| formula | case | functional | remark | result |
|---|---|---|---|---|
| HF adsorbed on hydroxylated bixbyite In2O3(111), with 3.4 bridging OH per nm² | coverage 0.56 per nm², intact | r²SCAN+rVV10 | at best metastable, as a reacted form is lower in r2SCAN+rVV10 | distortion energy of the surface on adsorption 0.16 eV; adsorbate contribution to the deformation energy 0.38 eV; E_int between the deformed adsorbate and surface -1.57 eV; nonlocal dispersion contribution to the adsorption energy -0.08 eV; change in zero-point energy upon adsorption 0.04 eV; highest-frequency harmonic mode of the adsorbate 1771 1/cm |
| fluorinated β-Ga2O3(010) with 11.6 F/nm² | reaction Ga* + N2H4(g) → Ga(N2H4)* at a top Ga atom (originally bonded to 3 F and 2 O), 1.37 nm² slab cell | HSE06-D3(BJ)//r²SCAN+rVV10 | not checked against measurements; the surface is metastable, as it has a lower form | ΔE_rxn for the ligand-uptake step -2.19 eV |
| gaseous Mo(CO)5(PF3) | name: pentacarbonyl(trifluorophosphine)molybdenum | ωB97X-D3(BJ) | - | E_ZPE 1.432 eV |
| amorphous InGaZnO4 generated with a cooling rate of 3 K/ps | O atom (bonded to 2 In and 2 Zn at 1.97 to 2.22 Å), quenched sample no. 1, free of defects | r²SCAN with semicore states | such values missed their lab check; a learned potential made the glass | ¹⁷O NMR quadrupolar coupling parameter C_Q 3.88 MHz |
| β-trisilicon tetranitride | (Ge_Si + C_Si) complex, charge +1, C1 symmetry, local vibrational mode: the 2nd highest of 2 | r²SCAN | - | proportion of the vibrational mode's kinetic energy localised on the carbon of the defect 0.63; fraction of the mode's kinetic energy on one N atom 1.39 Å from the defect C atom 0.11; fraction of the mode's kinetic energy on one N atom 1.40 Å from the defect C atom 0.10; fraction of the mode's kinetic energy on one N atom 1.38 Å from the defect C atom 0.04; angle between the c axis and the displacement of the defect C atom 7 degrees |
| hydrogenated amorphous silicon carbide (SiC:H) with 42% H (modelled as Si40C44H60) | reaction Si-H + HF → Si-F + H2 of one molecule with one Si-H bond, at one 1.49 Å bond picked for a low transition state, with the attacked Si bonded to H at 1.49, C at 1.85, C at 1.93 and C at 1.97 Å, and the leaving H to 1 Si | r²SCAN+rVV10 | this method missed its lab check on reaction energies; the glass is a bond-switching model | ΔG of reaction with the byproduct outgassed at 25 °C, 1 bar per gas -1.46 eV; ΔG of reaction with the byproduct outgassed at 400 °C, 1 bar per gas -1.39 eV; ΔG of reaction with the byproduct outgassed at 900 °C, 1 bar per gas -1.31 eV |
| tantalum-doped In2O3 (Ia-3) with [Ta_In] = 1.9×10²¹ cm⁻³ (6.25% of that sublattice) | neutral dopant in a periodic supercell, site coordinated by 6 O, undoped r2SCAN lattice parameters, site symmetry 2, without SOC | LAK on r²SCAN geometries | not checked against measurements; another form is close in energy, and other methods may prefer it; its carriers just fill a band of the ordered array, and might be free in a random alloy | mean energy of the lowest Ta d level in the conduction band (above the valence band edge) 4.61 eV; bottom of the lowest Ta d level in the conduction band (above the valence band edge) 4.34 eV; top of the lowest Ta d level in the conduction band (above the valence band edge) 4.76 eV; filling of the lowest Ta d level in the conduction band 0.0 %; share on Ta of the lowest Ta d level in the conduction band 52 % |
| amorphous indium gallium zinc oxide with an atomic ratio of In:Ga:Zn = 1:1:4 | Zn atom (bonded to 4 O; 3.64 Å from the defect) at interstitial H (charge -1; as a hydroxyl; nearest metals Ga at 2.5 Å, Zn at 2.7 Å, In at 2.8 Å, Ga at 3.4 Å and Zn at 3.6 Å) | r²SCAN | not checked against measurements; a learned potential made the glass; metals trap two of the electrons, and in HSE06 such forms are almost never as stable as charge +1; includes a lasting rearrangement of the glass; without the cell's charged background, about 0.2 eV higher per unit of positive charge; with the core hole its sign may differ | Zn 1s binding energy shift in the initial-state approximation, relative to the Zn mean in the pristine film -0.25 eV; initial-state ΔBE(Zn 1s) vs. the same atom without the defect 0.17 eV |